- orthorhombic ordered Sn0.5Ge0.5O2 in #65, -0.5% (001) biaxial strain: DFT (PBEsol) (remark: without LO-TO splitting) maximum zone-center phonon frequency (no LO-TO splitting) 783 cm⁻¹